| Compound | Space group | Case | Functional | Result |
|---|---|---|---|---|
| MgRhPdZn | No. 216 | - | HSE | density of states N(E) averaged over approximately E_F ± 0.2 eV 0.193 states/eV per atom; average Fermi velocity 9.425 10⁵ m/s |
| polonium | No. 221 | (001) surface plane, film thickness 9.9 Å | HSE12s | density of states N(E) averaged over approximately E_F ± 0.2 eV 0.589 states/eV per atom |
| Pt8Te | No. 139 | (001) surface plane, film thickness 5.9 Å | mBEEF | density of states N(E) averaged over approximately E_F ± 0.2 eV 0.999 states/eV per atom |
| CoNi5Cu4 | No. 123 | - | HSE | density of states N(E) averaged over approximately E_F ± 0.2 eV 0.365 states/eV per atom; spin polarization near the Fermi level -43.33 %; maximum local spin moment 2.250 μ_B |
| ScAg4 | No. 87 | - | AM05 | density of states N(E) averaged over approximately E_F ± 0.2 eV 0.362 states/eV per atom |
| triiron boride | No. 62 | (010) surface plane, film thickness 16.3 Å | HSE12s | density of states N(E) averaged over approximately E_F ± 0.2 eV 0.235 states/eV per atom; spin polarization near the Fermi level 3.30 %; maximum local spin moment 3.166 μ_B |
| Mn3B4 | Immm | (100) surface, 5.8 Å film | r²SCAN | density of states N(E) averaged over approximately E_F ± 0.2 eV 0.392 states/eV per atom; spin polarization near the Fermi level -31.10 %; maximum local spin moment 3.631 μ_B |
| Au2AgAl | No. 123 | - | r2SCAN+D3(BJ) | density of states N(E) averaged over approximately E_F ± 0.2 eV 0.249 states/eV per atom |
| Nb2PdSi2 | No. 127 | (100) surface plane, film thickness 9.6 Å | r2SCAN+SOC | density of states N(E) averaged over approximately E_F ± 0.2 eV 0.743 states/eV per atom |
| MgIrO4 | No. 14 | (001) surface plane, film thickness 7.5 Å | DFT-LDA | density of states N(E) averaged over approximately E_F ± 0.2 eV 0.746 states/eV per atom |
| SrCo2Sb2 | I4/mmm | - | HISS | density of states N(E) averaged over approximately E_F ± 0.2 eV 0.297 states/eV per atom; spin polarization near the Fermi level -34.95 %; maximum local spin moment 1.844 μ_B |
| Hf2PdCu | P4/mmm | - | HSE | density of states N(E) averaged over approximately E_F ± 0.2 eV 0.628 states/eV per atom; average Fermi velocity 3.933 10⁵ m/s |